Computed values

At the RPBE//rev-vdW-DF2 level, the reaction 5 Zn(C2H5)2(g) + MoF5(g) → Mo(s) + 5 Zn(C2H5)F(g) + 5 C2H4(g) + 5/2 H2(g) (remark: this method missed its lab check, putting depositions too far uphill) shows a ΔE_rxn (electronic) of 2.25 eV, a Gibbs free energy of reaction at 200 °C and 1 bar partial pressure of each gas of -2.57 eV, a Gibbs free energy of reaction at 300 °C and 1 bar partial pressure of each gas of -3.42 eV and a Gibbs free energy of reaction at 400 °C and 1 bar partial pressure of each gas of -4.27 eV.